Task: estimate the harmonic transition-state theory on rev-vdW-DF2 result for the dissociation of adsorbed SiF₂I into adsorbed SiF₂ and I on the Co/Si-terminated CoSi(100) surface (remark: this method missed its lab check on barriers).
Answer: log10 of the rate constant of the forward reaction in s⁻¹ at 200 °C 10.8, log10 of the rate constant of the forward reaction in s⁻¹ at 300 °C 11.2, log10 of the rate constant of the forward reaction in s⁻¹ at 400 °C 11.4 and log10 of the reverse rate constant in s⁻¹ at 300 °C, per site at unit coverages 12.0

Q: What does r²SCAN+rVV10 give for benzotriazole adsorbed on Ru(0001), with a full layer of H in fcc hollows (associative (non-dissociative) adsorption at 0.99 nm⁻²)?
A: The net charge of the adsorbed species by Bader partitioning is 0.01 e and the ΔΦ_ads is -0.22 eV.

Q: What does PBEsol on r²SCAN geometries give for substitutional Ti on the Al sublattice at an anti-phase boundary on (110) in NiAl (nickel monoaluminide) (Pm3̄m, No. 221) (1/2[11̄1] shift, after a sideways translation away from the ideal geometry) (remark: not checked against measurements)?
A: The segregation energy at the site closest to the fault plane (negative = bound) is -0.098 eV.

Task: estimate the HSE06-D3(BJ)//r²SCAN+rVV10 result for Mo(CO)6 adsorbed on a full inhibitor layer of pivalic acid (bound by tBuCOOH + OH* → C5H9O2* + H2O; 3.6 per nm²), less one molecule per cell, on non-crystalline Al₂O₃ with 7.2 surface OH groups per square nanometer (lateral cell area: 1.11 nm²) (remark: not checked against measurements; one patch of a glass that a learned potential made; the slab has a lower form).
Answer: molecular ΔE_ads (negative for binding) -0.59 eV

Q: What does optB88-vdW//rev-vdW-DF2 give for the conversion of the adsorbates Al(CH₃CH(CH₂)CH₃)3F and TiF₃ into the adsorbates Al(CH₃CH(CH₂)CH₃)2F and Ti(CH₃CH(CH₂)CH₃)F₃ on Al₃Ti(110) terminated by aluminum (remark: the same calculation in rev-vdW-DF2 missed its lab check; the barrier may be too low, as DFT didn't follow the whole path)?
A: The ΔE‡ from the separately adsorbed reactants is 0.43 eV.

Task: estimate the r²SCAN-D4//ωB97X-D3(BJ) result for gaseous CrO3 (name: chromium trioxide) (remark: the double hybrid and the other functionals disagree).
Answer: adiabatic ionization potential 11.25 eV

Q: What does RPBE ΔSCF on r²SCAN+rVV10 geometries give for a C atom (bonded to 3 H and N; one of 8 alike) of intact adsorbed Zr(NMe2)4 on pristine molybdenum (110) substrate (adsorption density 0.89 nm⁻²) (remark: its lab check passed, but had no case like this)?
A: The C 1s core-level binding energy relative to EF (calibrated against one experimental peak) is 285.56 eV.

Q: What does r²SCAN+rVV10 give for a shorted capacitor of polar (Pca21) Hf0.5Zr0.5O2 (111) between Ru(0001) electrodes (6 cation planes thick, ordered alloy, hcp Ru strained to fit the film, abrupt single-domain model, polarization counted from cubic fluorite, with Nb in place of all the outermost cations and 1/2 O added for each outermost cation at its top interface, at the bottom electrode) (remark: this method missed its lab check; includes any change in the interface's bonding)?
A: The change in electron barrier height on polarisation reversal (pointing away from the electrode minus towards it) is -0.10 eV, the electron barrier for polarization away from the electrode minus that for polarization toward it, with the difference scaled to a thick film is -0.09 eV and the effective screening length is -0.013 Å.

Task: estimate the DFT-PBEsol result for a 3-atom Mo cluster on W(110), with half a layer of O in threefold hollows (2×1) (lowest form found, including any reaction with the surface) (remark: the same calculation in r2SCAN+rVV10 missed its lab check; it reacts with the surface, and a lower structure may well be missing).
Answer: island binding energy per atom with respect to well-separated adatoms (> 0 if bound) 1.53 eV, formation energy per atom relative to the bulk metal 0.86 eV and per-atom atomization energy of the supported cluster, to free atoms and the bare surface 6.25 eV

Q: What does ωB97X-D3(BJ) give for the gas-phase reaction Ru(tmm)(CO)2 + Si(OH)(NH2)3 → RuH(OSi(NH2)3)(tmm)(CO)2 (second reactant: a molecular model of a silanol on nitride; surface modeled: silicon nitride; tmm: trimethylenemethane) (remark: the new group bends back onto the metal, which a surface may not allow; a species has a lower, rearranged form; a species is a high-lying triplet, not what would really form)?
A: The distance in the product between the formerly bonded H and O atoms is 2.68 Å and the H-O Mayer BO (cleaved bond, product) is 0.00.

Q: What does PBEsol on HSE06 geometries give for interstitial Zr in diamond cubic Si (Fd-3m) (charge +1, spin 3/2, about Td symmetry, nucleus: Zr with 10 Si at 2.52 to 2.81 Å, part of the defect and with the most spin)?
A: The site spin magnetisation (Voronoi-cell integration) is 0.565 electrons.

Q: What does ωB97M-V/SMD//B3LYP-D4 with no outer waters give for the complexation equilibrium [Pt(H₂O)₄]²⁺ + C₆H₄N₃⁻ ⇌ [Pt(C₆H₅N₃)(OH)(H₂O)₂]⁺ + H₂O in water (ligand, in any protonation state: benzotriazole) (remark: this method missed its lab check; the method's mean absolute error on like measurements is 8.1 log units)?
A: The log K for binding at 25 °C is 24.4 and the standard Gibbs energy of reaction (ΔrG°) at 25 °C is -139.1 kJ/mol.

Task: estimate the optB88-vdW//r²SCAN+rVV10 result for the reaction [C2H3O2]* + WF6 → F* + [C2H3O2]WF5 at a full inhibitor layer of acetic acid (bound by AcOH + OH* → C2H3O2* + H2O; 3.4 per nm²) on non-crystalline SiO₂ with 4.1 surface OH groups per square nanometer (lateral cell area: 1.45 nm²) (remark: not checked against measurements; one patch of a glass that a learned potential made; the slab has a lower form).
Answer: reaction energy from the separated reactants to the adsorbed products -1.05 eV and reaction energy including product desorption, relative to the separated reactants 0.18 eV

Q: What does RPBE at r²SCAN's lattice give for an O interstitial complexed with a Si-on-C antisite defect in 4H-silicon carbide (4H polytype, charge 0, C1 symmetry, local vibrational mode: the highest of 3 found about its light atoms, an asymmetric Si-O-Si stretch) (remark: the structure changed as it relaxed)?
A: The harmonic vibrational wavenumber is 1151 cm⁻¹.

Task: estimate the HISS result for a Si dangling bond with mixed back-bonding (two C, one N) near nitrided-SiO$_2$-covered 4H-SiC(11-20) (0.6 Å into the 4H-SiC from interface 2, total charge 0, reaction: Si• + NH3 → Si-NH2 + H) (remark: one path at one site in one model; the bonds that change differ from those named; an end point may not be fully relaxed; not checked against measurements).
Answer: energy change from the isolated neutral dangling bond and gaseous NH₃ to the initial state -0.42 eV, energy of the transition state with respect to the neutral dangling bond plus free NH₃ 1.39 eV and energy change from the isolated neutral dangling bond and gaseous NH₃ to the final state 0.64 eV

Task: estimate the PBEsol ΔSCF on r²SCAN+rVV10 geometries result for a surface Co atom (bonded to H and 9 Co, and to Si of the adsorbate; 0.1 Å above the adsorbate-free surface's top heavy atom) beside reacted SiHMe3 (split into C3H9Si (on Co) and H (on Co)) on pristine cobalt (0001) substrate (adsorption density 1.19 nm⁻²) (remark: its lab check passed, but had no case like this; other products may be lower; about the mean of a spin-split line).
Answer: Co 2p3/2 CLS relative to the substrate component -0.20 eV